Calculated properties

formula & space group & functional & remark & theoretical band gap [eV] \\
\hline
Cd3HgZn2Te6 & P3m1 & LDA & doubtful: the gap is so narrow that the bands may be crossed or inverted & 0.05 \\